Computed values

DFT-PBEsol gives the PtNi5 (100) surface (#12) (6.1 Å slab) a N(E) within ~0.2 eV of E_F of 1.835 states/eV per atom, a spin polarization around the Fermi energy of -79.52 % and a maximum site-projected spin moment of 0.815 μ_B.

DFT-PBE gives a neutral N vacancy (site 1 of 4) in YInSc4N6 (Cmmm) (24-atom cell, from the pure elements) an energy of formation of 1.76 eV.

DFT-PBE predicts that the NiSi2 (110) surface (#225) (5.7 Å slab) (remark: doubtful: it includes the strain energy of another functional's geometry) has a surface energy of 1.29 J m-2.

PBEsol+D3 gives the Cu3Sn (0001) surface (#194) (8.6 Å slab) a work function Φ of 4.53 eV.

DFT-PBEsol gives the Ba3Al2Si2 (010) surface (#71) (12.5 Å slab) a surface energy of 0.80 J m-2.

rev-vdW-DF2 predicts that CoNiAsI (#156) has a N(E) within ~0.2 eV of E_F of 0.866 states/eV per atom and a Fermi-surface average of v_F of 3.140 10⁵ m/s.

DFT-PBEsol predicts that a neutral native Pb interstitial (Pb_i) in PbGeSi14 (#111) (calculated in a cell of 32 atoms) has a greatest distance moved by any host atom of 2.061 Å.

PBE+D3(BJ) gives TaNbSe2Te2 (#8) a formation enthalpy of -0.61 eV per atom.